DFT results

## Pt(PF₃)₄(g) + 4 H₂O₂(g) → Pt(s) + 4 POF₃(g) + 4 H₂O(g)
r2SCAN+rVV10//rev-vdW-DF2 results
remark: this method missed its lab check, putting depositions too far uphill
electronic energy change of the reaction, ΔE: -14.59 eV
reaction Gibbs energy at 200 °C with all gaseous species at partial pressures of 1 bar: -16.51 eV
reaction Gibbs energy at 300 °C with all gaseous species at partial pressures of 1 bar: -16.88 eV
reaction Gibbs energy at 400 °C with all gaseous species at partial pressures of 1 bar: -17.24 eV

## reaction Co(tmeda)Cl2(g) → Co(s) + CH3N(CH3)CHCHN(CH3)CH3(g) + Cl2(g) + H2(g), tmeda: tetramethylethylenediamine
optB88-vdW//rev-vdW-DF2 results
remark: this method missed its lab check, putting depositions too far uphill
electronic energy change of the reaction, ΔE: 3.60 eV
reaction Gibbs energy at 200 °C with all gaseous species at partial pressures of 1 bar: 1.97 eV
reaction Gibbs energy at 300 °C with all gaseous species at partial pressures of 1 bar: 1.70 eV
reaction Gibbs energy at 400 °C with all gaseous species at partial pressures of 1 bar: 1.42 eV

## W(C₆H₆)₂(g) + 6 O₂(g) → W(s) + 12 CO(g) + 6 H₂(g)
rev-vdW-DF2 results
remark: this method missed its lab check, putting depositions too far uphill
electronic energy change of the reaction, ΔE: -11.30 eV
reaction Gibbs energy at 200 °C with all gaseous species at partial pressures of 1 bar: -20.80 eV
reaction Gibbs energy at 300 °C with all gaseous species at partial pressures of 1 bar: -22.46 eV
reaction Gibbs energy at 400 °C with all gaseous species at partial pressures of 1 bar: -24.12 eV

## reaction Ni(Me-amd)2(g) + 4 H2O2(g) → Ni(s) + 4 CO2(g) + 4 HCN(g) + 11 H2(g), Me-amd: N,N'-dimethylacetamidinate
RPBE//rev-vdW-DF2 results
remark: this method missed its lab check, putting depositions too far uphill
electronic energy change of the reaction, ΔE: -5.18 eV
reaction Gibbs energy at 200 °C with all gaseous species at partial pressures of 1 bar: -16.17 eV
reaction Gibbs energy at 300 °C with all gaseous species at partial pressures of 1 bar: -17.94 eV
reaction Gibbs energy at 400 °C with all gaseous species at partial pressures of 1 bar: -19.73 eV